First-principles data

Calculations on ordered Hf₀.₅Zr₀.₅O₂ in Pc with r2SCAN+D3(BJ) (remark: doubtful: it includes the strain energy of another functional's geometry) yield a formation energy of -3.81 eV/atom.
With PBEsol, we obtain for InAuPd₂ in P4/mmm a cell parameter a of 4.106 angstrom, a lattice parameter c of 3.853 angstrom, a ρ_calc of 13.41 g/cm³ and a mean NN distance of 2.815 angstrom.